r2SCAN+rVV10 with independent particles and G0W0's gap predicts that metaboric acid (HBO₂) in #4 (gap: G0W0, wavelength: 157, thickness: 500) has a spread of the onset of absorption between polarisations of 0.79 eV, an absorption coefficient at 157 nm of 0.00 per μm, an electronic permittivity by independent particles of 2.51 and a Abbe number of 140.2. r2SCAN meta-GGA predicts that Na3PO3S in R3c has a calculated band gap of 4.50 eV. DD-r2SCANH with spin-orbit coupling predicts that SrCdZnO₃ in #9 has an excess of the least direct gap over the band gap by DD-r2SCANH of 0.00 eV. isotropic Eliashberg theory in r2SCAN gives Sc₂RuZn in #225 a superconducting temperature by isotropic Eliashberg theory in r2SCAN of 0.0 K. r2SCAN meta-GGA predicts that LuYMg₂Hg₄ in #123 has a volume of 22.2 Å³/atom. r2SCAN meta-GGA predicts that sodium hexafluoroarsenate(V) (NaAsF₆) in #87 (remark: without LO-TO splitting) has a highest zone-center phonon of 689 cm-1. r2SCAN meta-GGA predicts that BaCu₂Sb₂ in #139 has a density of 7.10 g/cm³, an energy above competing phases of 9 meV/atom, a cohesive energy of 3.52 eV/atom and a states at Fermi level of 0.23 per eV per atom. HSE06 hybrid DFT gives Ba₂ZnTeO₆ in #166 a magnetic moment of 0.00 μB/atom. r2SCAN+rVV10 gives zirconium tritelluride (ZrTe₃) in #11 a share of sunlight that a flat surface absorbs of 57 %, a plasmonic quality −ε1/ε2 at 1550 nm of 0.05, a reflectance at 1550 nm of 43 % and a contrast of the reflectance between polarisations at 1550 nm of 52 points. r2SCAN meta-GGA gives LiHg2In2 in Immm a share of sunlight that a flat surface absorbs of 18 %, a plasmonic quality −ε1/ε2 at 300 nm of 2.87, a reflectance at 300 nm of 81 %, a transmittance of daylight through a film 10 nm thick of 15 %, a contrast of the reflectance between polarisations at 300 nm of 8 points and a ratio of the second-greatest to the greatest of the three principal plasma energies of 0.96. r2SCAN meta-GGA gives Rb₂Au₂Cd in #15 a density of 7.02 g/cm³, an energy above competing phases of 20 meV/atom, a cohesive energy of 2.15 eV/atom and a states at Fermi level of 0.40 per eV per atom. r2SCAN meta-GGA predicts that Li₂MgF₄ in #65 has a magnetic moment of 0.00 μB/atom. r2SCAN+rVV10 predicts that Li₄Pt₃Si in #155 has a density of 9.48 g/cm³, a cohesive energy of 4.42 eV/atom and a states at Fermi level of 0.28 per eV per atom. DFT (PBEsol) gives Sr₃Ga₃Si₂AsO₁₄ in #150 a density of 4.73 g/cm³. r2SCAN meta-GGA predicts that CaTaN2 in R-3m has an energy above competing phases of 21 meV/atom and a states at Fermi level of 0.31 per eV per atom. r2SCAN meta-GGA gives CaPd2Si2 in I4/mmm a phonon-limited resistivity at 300 K along the best direction in r2SCAN of 15.09 μΩ cm, a ratio of the highest to the lowest resistivity by direction in r2SCAN of 1.35, a phonon-limited resistivity at 77 K by Ziman's formula in r2SCAN of 2.82 μΩ cm, a rise of the phonon-limited resistivity with temperature at 300 K in r2SCAN of 0.373 % per K, a Drude lifetime of the electrons at 300 K in r2SCAN of 9.4 fs and a plasma energy in r2SCAN of 5.33 eV.